DFT results

gaseous InH(NH3), name: amminehydridoindium
functional: ωB97M-V//ωB97X-D3(BJ)
In 5p contribution to the hole orbital after ionisation without geometry relaxation: 37 %
In 5s contribution to the hole orbital after ionisation without geometry relaxation: 30 %
H 1s contribution to the hole orbital after ionisation without geometry relaxation: 29 %
hole-orbital RMS radius (vertical ionisation): 1.9 Å

gaseous InMe(vinyl), name: methyl(vinyl)indium
functional: ωB97M-V//ωB97X-D3(BJ)
In 5p contribution to the hole orbital after ionisation without geometry relaxation: 39 %
In 5s contribution to the hole orbital after ionisation without geometry relaxation: 26 %
C 2p contribution to the hole orbital after ionisation without geometry relaxation: 19 %
C 2s contribution to the hole orbital after ionisation without geometry relaxation: 4 %
H 1s contribution to the hole orbital after ionisation without geometry relaxation: 4 %
weight of the vertical-ionisation hole orbital outside the span of the occupied free-atom shells: 7 %